When YLuC3N6 (R3) is calculated with r2SCAN, the cell volume per atom is 16 Å3/atom.

When WRu2Ni3Al4 (P4mm) (uniaxial strain ∥ [110]: +1%) is calculated with PBEsol, the cell volume per atom is 13 Å3/atom.

When MnO3Cl (Cmc21) (at a pressure of 2 GPa) is calculated with r2SCAN+D3(BJ), the cell volume per atom is 15 Å3/atom.

We ran PBEsol on CsCoS2 (Immm) (-2.25% biaxial strain in the (100) plane) and found that its cell volume per atom is 25 Å3/atom.